First-principles data

With r²SCAN, we obtain for rhombohedral LaCo2Ga (R-3m, No. 166) a ⟨q_Bader⟩(La) of 1.33 e, a ⟨q_Bader⟩(Co) of -0.46 e and a ⟨q_Bader⟩(Ga) of -0.41 e.
Calculations on tetragonal Sr2Ni3RhGe4 (P-4m2, No. 115) with r²SCAN yield a ⟨q_Bader⟩(Sr) of 1.36 e, a ⟨q_Bader⟩(Ni) of -0.37 e, a ⟨q_Bader⟩(Rh) of -0.68 e and a ⟨q_Bader⟩(Ge) of -0.23 e.